First-principles data

According to LAK on r2SCAN geometries, an O atom (bonded to 4 In at 2.14 to 2.22 Å) in amorphous ternary oxide containing indium and zinc in a mole ratio of 2 to 1 (sample 1, generated by quenching, no defect introduced) (remark: such values missed their lab check; a learned potential made the glass) has a ¹⁷O quadrupole coupling C_Q (eQV_zz/h) of 2.36 MHz.
At the rev-vdW-DF2 level, the reaction TiI4* + SiI3* → TiI3* + SiI4* on Si-terminated C49-TiSi2(021) (axes a < c < b) (remark: this method puts whole depositions too far uphill; the surface itself rearranges; an adsorbate has partly split) shows a reaction energy at infinite separation of the adsorbed species of 1.08 eV.
According to PBE0-D3(BJ)//ωB97X-D3(BJ), the gas-phase dissociative electron attachment e⁻ + C2HF → C2H⁻ + F (parent molecule: fluoroacetylene) (remark: not checked against measurements) has a reaction threshold energy from thermochemistry at 0 K of 2.73 eV.
According to r2SCAN with a full core hole, an O atom (neighbours In at 2.13 Å (which has 6 O), In at 2.17 Å (5 O), In at 2.18 Å (5 O), In at 2.23 Å (6 O)) in amorphous 5:1:6 indium-gallium-zinc oxide (pristine, quenched model 1, 1 eV broadening, energies calibrated against the measured ZnO peak) (remark: such values missed their lab check; a learned potential made the glass) has an O K-edge onset energy (σ = 0.25 Mb) of 531.80 eV, a spectral centroid E_c of the oxygen K-edge absorption in the range 528 to 548 eV of 538.16 eV, an O K-edge XANES peak energy (peak 1 of 2) of 533.5 eV and an energy position of oxygen K-edge XANES peak 2 of 2 of 538.5 eV.
According to r2SCAN+rVV10, Ga-doped layered hexagonal Al0.67Sc0.33N (16.7% of cation sites, layers held flat) (ε_xx = ε_yy = +3% referred to the wurtzite phase's (0001) plane, one SQS realization, Al24Sc16Ga8N48) (remark: not checked against measurements) has a lattice parameter a of 3.368 Å and a cell parameter c of 4.428 Å.
According to optB88-vdW//rev-vdW-DF2, atomic H adsorbed on Al/Ni-terminated NiAl(110) precovered with 2.4 (Cp) per nm² (A = 1.64 nm²) (remark: the same calculation in rev-vdW-DF2 missed its lab check on clean surfaces; the search may have missed a lower arrangement of the layer) has a formation energy E_f with respect to gaseous H2 of -0.24 eV.
At the DFT (PBEsol) level, perovskite SrTiO3 with 1 La for Sr and 1 Al for Ti in 4 formula units (lowest arrangement found, (111) film at 0% biaxial strain, space group P1, pseudocubic axes a ≤ b ≤ c) (remark: the same calculation in r2SCAN+rVV10 missed its lab check; functionals disagree on how polar it is; for one orientation of the dopants; the cell is polar, so this may be a frozen ferroelectric's response; r2SCAN+rVV10 missed a lab check of how strain shifts anatase's soft mode; omits the quantum motion that keeps real SrTiO3 non-polar) shows a wavenumber of the soft transverse optical phonon polarised along a of 88 1/cm, a frequency of the b-polarised soft phonon of 93 1/cm, a soft TO mode frequency for E ∥ c of 145 1/cm, a Δε_soft/ε_ion along a of 0.26, a fraction of the b-axis ionic permittivity due to the soft mode of 0.66 and a soft-mode fraction of the ionic dielectric tensor component ε_ion,cc of 0.13.
At the scalar-relativistic r2SCAN level, a free pair of neutral titanium and iron atoms (lowest electronic state found, interaction energy divided by the bare nuclear Coulomb repulsion) (remark: not checked against measurements; r2SCAN's free Ti atom has a configuration that isn't the lowest in CCSD(T)) shows a φ(r = 1.4 Å) of -3.07e-05 and a φ(r = 1.5 Å) of -0.000367.
According to r2SCAN+rVV10 with PBEsol's Born charges and ε∞, SrTiO3 perovskite ((110) film, +0.5% biaxial strain, space group P1, pseudocubic axes with a ≤ b, single domain, T = 0 K, constant strain) (remark: this method missed its lab check; a very soft mode makes the permittivity uncertain normal to the film; functionals disagree over twofold along one direction; functionals disagree on how polar it is; the cell is polar, so this may be a frozen ferroelectric's response; its symmetry isn't settled; omits the quantum motion that keeps real SrTiO3 non-polar) has a directionally averaged static relative permittivity ε_r of 481, a static dielectric constant perpendicular to the film of 520, an ε_s along a of 640, a static permittivity ε_b of 620 and a static dielectric constant along c of 182.
At the r2SCAN+rVV10 level, an F atom (bonded to Si; F-Si 1.69 Å; one of 3 alike) of intact adsorbed SiF4 on am-Al2O3 with a surface OH concentration of 7.2 per nm² (adsorbed at an areal density of 0.90/nm²) (remark: one small patch, and a learned potential made the glass; the surface is metastable, as it has a lower form; a bond of the surface opens) shows a perpendicular height above the outermost heavy atom of the adsorbate-free substrate of -1.5 Å.
At the HSE06 hybrid DFT level, a substitutional Ru impurity (Ru_C) in carbon (C) (space group Fd-3m) (ground-state structure at each charge state q) shows a (+/0) level relative to the valence band maximum of 0.07 eV, a linear pressure coefficient of ε(+1/0) − E_VBM of -1 meV/GPa and a pressure coefficient of the depth of the (+1/0) charge transition level below the conduction band edge of 6 meV/GPa.
At the PBEsol on rescaled r2SCAN geometries level, one chlorine atom introduced into the amorphous Ta36Si14N50 structure (in one cell, at the most stable site, with nearby atoms Ta 2.62, Ta 2.82, Si 2.86, N 2.87, N 2.89, N 2.90, Ta 2.95, Ta 2.97, Ta 3.25 Å away, without zero-point energy) (remark: not checked against measurements; a most stable site has a host atom moved to another place, and a lower one may have been missed; a learned potential made the glass) shows an E_sol (most stable site, per atom, vs. Cl2 gas) of -0.94 eV.
According to CCSD(T)//ωB97X-D3(BJ), gaseous BBrI (name: bromoiodoboron) (remark: not checked against measurements; spin-contaminated) has a vertical electron affinity of 0.94 eV.
At the optB88-vdW//rev-vdW-DF2 level, Ru(10-11) with adsorbed cyclo-C(CHC)CHCHCHCHCH (remark: the same calculation in rev-vdW-DF2 missed its lab check) shows an E_f (vs. CH4(g), H2(g)) of 5.81 eV.
At the ωB97X-D3(BJ) level, the gas-phase oxidative addition Mo(CH2CHCH2)Cp(CO) + CH3CH2I → Mo(CH2CHCH2)(C2H5)CpI(CO) shows a ΔS_r(T = 298 K, P = 1 bar) of -200.4 J/(mol K) and a zero-point energy correction to the reaction enthalpy of 11.0 kJ mol⁻¹.
At the rev-vdW-DF2 level, an ordered monolayer of the thiol C10H5F17S (R-SH → RS* + ½ H2, R = 1H,1H,2H,2H-perfluorodecyl) on pristine Cu(100) (1-molecule cell, 3.16 molecules/nm²) (remark: without the metal adatoms that real thiolates bind) shows a count of tail torsion angles in the gauche state of 0 per cell, an average number of bonds anchoring the adsorbate to the surface of 4 per molecule and a mean molecule–substrate sulfur–copper bond distance of 2.37 Å.